First-principles data

Calculations on a surface Mo atom (bonded to 10 Mo, and to S of the adsorbate; level with the adsorbate-free surface's top heavy atom; one of 2 alike) beside intact adsorbed PhSH on clean Mo(110) (surface concentration Γ = 0.89 nm⁻²) with RPBE ΔSCF on r2SCAN+rVV10 geometries (remark: its lab check passed, but had no case like this; at best metastable, as a reacted form is lower) yield a Mo 3d5/2 core-level binding energy (CLBE, Fermi-level reference, aligned to one measured peak) of 227.67 eV and a ΔBE(Mo 3d5/2) vs. the substrate peak of -0.23 eV.